DFT results

Crystal & Symmetry & System & Functional & Remark & E_form [eV] \\
\hline
AuN2Ti3 & P63/mmc & neutral titanium on the gold site (TiAu), 48-atom cell, chemical potentials of the pure elements & PET-OMat-S (machine-learned potential) & - & 0.36 \\
Ga3Al2BAs6 & P3m1 & neutral Al-on-Ga antisite (site 3 of 3), 48-atom cell, from the pure elements & r2SCAN & - & -0.33 \\
Ga2STe2 & Imm2 & neutral gallium on the tellurium site (GaTe), 35-atom cell, chemical potentials of the pure elements & PBEsol & - & 1.75 \\
BeCl4Cu2 & I-42m & neutral beryllium on the copper site (BeCu), 35-atom cell, chemical potentials of the pure elements & BEEF-vdW & doubtful: it includes the strain energy of another functional's geometry & 0.98 \\
Mo3Re2S7Te3 & Cm & neutral sulfur on the molybdenum site (SMo) (next to 6 S), 30-atom cell, chemical potentials of the pure elements & r2SCAN & doubtful: it includes the strain energy of another functional's geometry & 6.04 \\
ordered Cs0.5Na0.5C & Pbcm & neutral sodium vacancy defect (VNa), 32-atom cell, chemical potentials of the pure elements & LDA & doubtful: it includes the strain energy of another functional's geometry & 3.28 \\
CaYCu2Ge2 & P-3m1 & neutral Cu-on-Ge antisite, 24-atom cell, from the pure elements & vdW-DF-C09 & doubtful: it includes the strain energy of another functional's geometry & 1.64 \\
Y2MnNiO6 & C2/m & neutral H interstitial, 40-atom cell, from the pure elements & GAM & doubtful: it includes the strain energy of another functional's geometry & 3.43 \\